Computed values

Compound	Symmetry	System	Theory	Result	measured
Ti2Mo2In	I4/mmm	compare: mixture	BEEF-vdW	formation energy calculated with the BEEF-vdW functional -0.124 eV/atom; σ(ΔEf) over the BEEF-vdW ensemble 0.043 eV/atom; ensemble error estimate for the energy with respect to the mixture of competing phases 9 meV per atom; proportion of ensemble members predicting it to be more stable than the competing-phase mixture 0.00 %	-
AgInS2	R-3m	-	r²SCAN+rVV10 with independent particles and HSE06's gap	polarization-dependent absorption edge shift 0.56 eV; electronic contribution to the relative permittivity at the independent-particle level 6.20; theoretical maximum solar cell efficiency for a film 500 nm thick 7.3 %; linear absorption coefficient at a wavelength of 589 nm 0.00 per μm	-
Ge7Si5	P31m	-	DFT-HSE06	E_f 0.0 eV/atom	-
Cs3KPdPtC4	Cm	-	DFT-r2SCAN	net magnetic moment μ 0.0 μB per atom	-
MoTc2Si (111) surface	P4/mmm	-	DFT-PBEsol	surface energy 2.7 J/m^2	-
Na3SnBi2	Fmmm	-	r²SCAN+rVV10	spectral bandwidth of optical hyperbolicity 1.53 eV; chroma C* 1; CIELAB lightness 84; colour coordinate a* -1; b* color value (+ yellow, − blue) 0.0; minimum ħω_p over polarizations 2.09 eV	-
orthorhombic lithium titanium oxyphosphate	-	-	HSE06, on the structure from r²SCAN+rVV10, of the electrons alone, at long wavelengths	HSE06 birefringence 0.158; n_HSE06 1.841	-
Ca4CoHf5Ti5TaO28	P1	-	r²SCAN+rVV10	V/N 12 Å³/atom	-
BaHgSnP2	Cc	temperature: 600, bands: hse06, carriers: holes, doping: 19	phonons at Γ and the response to a field (r²SCAN)	AMSET input static dielectric constant ε0 22.4; effective PO phonon energy ħω_PO 20 meV	-
delafossite copper aluminum dioxide	R-3m	temperature: 300	Boltzmann equation in PET-MAD, on a structure that the potential relaxed and DFT didn't	coherence (tunnelling) conductivity normalised to total κL at 300 K (BTE, MLIP force constants) 0.29 %; 4-phonon scattering normalised by total scattering for heat-transporting modes at 300 K (phonon Boltzmann equation, MLFF) 8.9 %; thermal-conductivity-weighted median phonon mean free path at 300 K from the BTE with a machine-learning interatomic potential 81.4 nm; BTE-calculated a-axis lattice thermal conductivity κL at T = 300 K using a machine learning potential (MLP) 52.15 W/m·K; MLIP-BTE κl ∥ b at 300 K 52.15 W/m·K; MLIP-based BTE lattice thermal conductivity along c at 300 K 78.30 W/m·K	thermal conductivity = 3.5 W/(m K) (delafossite, 298 K, bulk material), thermal conductivity = 3.5 W/(m K) (delafossite, 298 K)
SrFeCuAs2	Cccm	double counting: fixed, bands: r2scan, kelvin: 600, wavelength: 5000	r²SCAN+DMFT at 600 K with no U on the anions and a fixed double counting, paramagnetic, from the conductivity under 0.5 eV	DMFT plasma energy from the partial conductivity sum rule with a cutoff of 0.5 eV 2.91 eV	-
K3Pb5ThF17	P1	-	DFT-HSE06	computed band gap Eg 5.5 eV	-
CaLaTi2O5N	Pc	-	TASK	computed band gap Eg 2.4 eV	-
Ta2O3Br3	Pmmm	gap: G0W0, wavelength: 589, thickness: 500	G0W0 from r²SCAN	computed G0W0 band gap used for the scissor correction of the spectrum 2.33 eV; computed QP gap at the G0W0 level 2.33 eV	-
ordered Hf0.5Zr0.5Al3 (001) surface	I4mm	-	DFT-PBEsol	surface energy 1.7 J/m^2	-
Sr2OCl2	Ibam	-	DFT-r2SCAN	conduction-band density of states effective mass 0.44 mₑ; DOS effective mass md* for holes 11.55 mₑ; minimum CB to CB+1 separation ΔE_min around the CBM 1.22 eV; effective electron mass mn* in the direction of lowest mass 0.40 mₑ; heaviest principal electron mass 0.49 mₑ; absolute CBM offset between spin channels 0.00 eV	-